Crystal  Symmetry  Case  Functional  Remark  Energy difference ΔE with respect to the Cm arrangement having 46% dissimilar-atom pairs [meV atom⁻¹]
ordered SnS0.75Se1.25  Cm  ordered, space group Cm, 33% unlike pairs  HSEsol  doubtful: it includes the strain energy of another functional's geometry  2.428
ordered AlP0.375As0.625  Cm  ordered, space group Cm, 54% unlike pairs  GFN1-xTB (tight binding)  -  -1.634
ordered In0.25Ga0.25Al0.5Sb  P1  ordered, space group P1, 50% unlike pairs  revTPSS  doubtful: it includes the strain energy of another functional's geometry  1.013
ordered HgS0.5Se0.25Te0.25  P1  ordered, space group P1, 58% unlike pairs  DFT (PBE)  -  -7.266
ordered GaP0.25As0.25Sb0.5  P1  ordered, space group P1, 54% unlike pairs  SevenNet-l3i5 (machine-learned potential)  -  -10.89